crystal  space group  method  shear modulus [GPa]  Young's modulus [GPa]
KNa2BiTe3  P213  r²SCAN  8  20
Sc4SiTe4  I4/m  r²SCAN  30  73
TiNb4Si2Sb  I4/mcm  r²SCAN  112  280
ScSeS  P21/c  r²SCAN  41  104
WRe4C3  P-6m2  r²SCAN  286  699
Mg3Pd4Sb  Im-3m  r²SCAN  34  94
BaAuSb  P63/mmc  r2SCAN+rVV10  31  79
Ce6Cu2ZrO16  Fddd  r2SCAN+U  69  180
Cd2Sb4SiBr8  P3m1  r2SCAN+rVV10  8  21
ZnMnAs2O7  P21/c  r2SCAN+U  41  110
SrRuO3(O2)  P-1  r2SCAN+U  20  55
NbGa7Sb8  F-43m  r²SCAN  28  72
needle-like SrHfSe3  Pnma  r²SCAN  36  91
BaSc4Zr2GeC4  P21/m  r²SCAN  35  87
AuSc15O16(SeO3)8  P1  r²SCAN  50  128
Mn8Fe3H22  P-43m  r²SCAN  42  107
Gd3Al4Si2O4N7  P4bm  r2SCAN+rVV10  69  173
Sc3Ni7B2  R-3m  r²SCAN  82  212
CuGa2O4 (copper(II) gallate)  P21/m  r2SCAN+U+rVV10  69  182
Li3IrPd4Cd4In4  P-43m  r2SCAN+rVV10  33  90
Hf5Ge3B  P63/mcm  PBEsol  104  255
Cs4Ge4Ta2O15  R-3m  r²SCAN  29  77
CrMn4Si2  P4/nmm  r²SCAN  77  193
CsC4Bi2Se  P2/m  r2SCAN+rVV10  27  68